DFT results

transition-state theory on r²SCAN+rVV10 gives tricarbonyl(trimethylenemethane)ruthenium adsorbed on a full inhibitor layer of CF3COOH (bound by CF3COOH → C2O2F3* + ½ H2; 6.3 per nm²) on bare Ru(0001) (1.57 nm² cell, gas at 10 Pa) (remark: not checked against measurements; with estimated vibrations) a log10 of the equilibrium fractional coverage by the intact molecule, ignoring reactions (250 °C) of -11.0.
LDA on r²SCAN+rVV10 geometries gives a free-standing (100) film of 8 cation layers cut from tetragonal (P42/nmc) ZrO2 (indexed on a 3.6 × 3.6 × 5.2 Å cell, with 2 H2O taken up on each face per 37 Å² cell) (remark: not checked against measurements) an energy relative to the bulk monoclinic (P21/c) phase and free H2O at 0 K of 74.9 meV per cation and an energy of the crystal that it was cut from relative to the bulk monoclinic (P21/c) phase of 54.7 meV per cation.